Mg1 O1, (001)-oriented surface, 12.8 Å thick film by LDA (VWN) (remark: doubtful: it includes the strain energy of another functional's geometry) → specific surface energy 1.24 J m⁻²; vs measured: surface energy = 1.15 J/m² (rock-salt, (001) face)
CuPt-ordered Ga<sub>0.5</sub>Al<sub>0.5</sub>As, (11-20)-oriented surface, 4.0 Å thick film by r2SCAN → specific surface energy 0.63 J m⁻²
hcp Ag (P6<sub>3</sub>/mmc), (0001)-oriented surface, 11.7 Å thick film by SCC-DFTB (tight binding) → specific surface energy 1.09 J m⁻²; vs measured: Ag (Fm-3m): mean surface energy = 1.14 J/m² (crystal-vapour)
orthorhombic Fe1 Sb2 (Pnnm), (010)-oriented surface, 9.6 Å thick film by SevenNet-0 (machine-learned potential) → specific surface energy 0.94 J m⁻²
monoclinic Ag2 Cu1 Sn1 (P2<sub>1</sub>/m), (010)-oriented surface, 4.6 Å thick film by RPBE (remark: doubtful: it includes the strain energy of another functional's geometry) → specific surface energy 0.56 J m⁻²
monoclinic Mo5 W2 (C2/m), (001)-oriented surface, 10.3 Å thick film by MACE-MPA-0 (machine-learned potential) → specific surface energy 3.37 J m⁻²
cubic Cu1 Ta3 (Pm-3m), (111)-oriented surface, 7.0 Å thick film by PET-OMAD-S (machine-learned potential) → specific surface energy 2.43 J m⁻²
rhombohedral Ag1 Al1 Cu1 (R3m), (11-20)-oriented surface, 4.3 Å thick film by PET-MAD-S 1.6 (machine-learned potential) → specific surface energy 1.34 J m⁻²
monoclinic Ir1 Si2 Ti1 (P2<sub>1</sub>/m), (001)-oriented surface, 18.1 Å thick film by PET-OMat-S (machine-learned potential) → specific surface energy 1.82 J m⁻²
zinc-blende CdS (F-43m), (110) surface, 16.5 Å film by PBE → specific surface energy 0.35 J m⁻²
rutile GeO<sub>2</sub>, (100)-oriented surface, 8.9 Å thick film by rSCAN (remark: doubtful: it includes the strain energy of another functional's geometry) → specific surface energy 1.24 J m⁻²
orthorhombic ordered Cd<sub>0.5</sub>Hg<sub>0.5</sub>Te (Pmn2<sub>1</sub>), (100)-oriented surface, 6.9 Å thick film by PBEsol+D3 → specific surface energy 0.39 J m⁻²